{"formula": "CH3CHCH2(ads) → CH3CHCH(ads) + H(ads) on the Ir(100) surface", "xc": "optB88-vdW//rev-vdW-DF2", "remark": "not checked against measurements", "ΔrE for separately adsorbed species [eV]": -0.17}
{"formula": "surface reaction HCOOH* → HCOO* + H* on the (211) face of rhodium at an initial methylcyclopentadienyl (MeCp) coverage of 1.7 nm⁻²", "case": "slab area 1.78 × 10⁻¹⁴ cm² per cell", "xc": "RPBE//rev-vdW-DF2", "remark": "not checked against measurements; the layer has a lower arrangement that the search missed", "ΔrE for separately adsorbed species [eV]": -1.06}